Computed values

| Formula | Symmetry | Functional | Result |
|---|---|---|---|
| trigonal CsRbNbCl6 | P-31c | r2SCAN+rVV10 shifted to the HSE06 gap | real part of the refractive index at 589 nm with the electric field perpendicular to c 1.71; refractive index n_c at 589 nm 1.66 |
| monoclinic TlAgIrF6 | C2 | r2SCAN shifted to the HSE06 gap | index of refraction at 589 nm almost perpendicular to the ab-plane 1.64; RI at 589 nm (vibration direction 9° from a) 2.15; refractive index at 589 nm for light polarized along b 2.34 |
| trigonal Rb3Na(CO3)2 | P-3m1 | r2SCAN shifted to the HSE06 gap | real part of the refractive index at 589 nm with the electric field perpendicular to c 1.59; refractive index n_c at 589 nm 1.48 |
| triclinic C13H20ClN3O2 | P-1 | r2SCAN+rVV10 shifted to the HSE06 gap | refractive index n at 41° from [010] (λ = 589 nm) 1.54; refractive index n at 54° from [010] (λ = 589 nm) 1.81; RI at 589 nm (vibration direction 38° from a) 1.96 |
| orthorhombic SbAsSe3 | Pnma | r2SCAN+rVV10 shifted to the HSE06 gap | refractive index for 589 nm light polarised parallel to the a-axis 5.38; refractive index at 589 nm for light polarized along b 6.68; refractive index n_c at 589 nm 4.94 |
| monoclinic NaTl2PuF6 | C2/m | r2SCAN shifted to the HSE06 gap | refractive index at 589 nm for light polarized along b 1.72; refractive index n_c at 589 nm 1.73; RI (589 nm, ⊥ bc plane) 1.74 |
| orthorhombic LaCu2AlS4 | I222 | r2SCAN shifted to the HSE06 gap | refractive index for 589 nm light polarised parallel to the a-axis 3.12; refractive index at 589 nm for light polarized along b 3.21; refractive index n_c at 589 nm 3.04 |
| triclinic MnMoF6 | P-1 | r2SCAN+U shifted to the HSE06 gap | refractive index n at 39° from [010] (λ = 589 nm) 1.59; RI at 589 nm (vibration direction 32° from a) 1.63; refractive index at 589 nm at 41° to the c axis 1.79 |